formula & symmetry & system & functional & result \\
\hline
Ge$_{13}$Si$_{3}$ & Cm, monoclinic & -0.5% uniaxial strain along [010] & Tersoff (force field) & energy difference ΔE with respect to the unstrained lattice 0.254 meV per atom; uniaxial stress (tension positive) -0.722 GPa \\
Sc$_{2}$Al$_{3}$BN$_{6}$ & P3m1, trigonal & on the lattice of Ga2Al3BN6 & DFT-PBEsol & CBM effective mass 0.64 m_0 \\
TaWMo$_{2}$P$_{4}$ & Amm2, orthorhombic & - & AM05 & ΔE$_{f}$ -0.75 eV per atom \\
In3P2As & P3m1 & +1.5% biaxial strain in the (0001) plane, other dimensions held & SCAN & energy difference ΔE with respect to the unstrained lattice 5.248 meV per atom; direction-averaged in-plane stress σ$_{ip}$ (positive for tension) 2.432 GPa \\
Cd$_{2}$AsPTe$_{6}$ & Cm, monoclinic & +0.75% uniaxial strain along [010] & PBE+D3(BJ) & average volume per atom 30.6 Å³/atom \\
NaMgP & P6$_{3}$mc, hexagonal & - & DFT (LDA) & average volume per atom 23.5 Å³/atom \\
GeBi$_{2}$Sb$_{2}$Te$_{7}$ & P3m1, trigonal & - & rev-vdW-DF2 & ΔE$_{f}$ -0.16 eV per atom \\
Zn$_{3}$Se$_{2}$Te & Imm2, orthorhombic & - & SevenNet-l3i5 (machine-learned potential) & VRH shear modulus G 19.68 GPa; isotropic Young's modulus in the Voigt–Reuss–Hill (VRH) scheme 52.49 GPa; Poisson's ratio (Voigt–Reuss–Hill average) 0.333; polycrystalline longitudinal sound velocity 3.880 km/s; polycrystalline transverse sound velocity 1.941 km/s; θ$_{D}$ from the mean sound velocity 220.2 K \\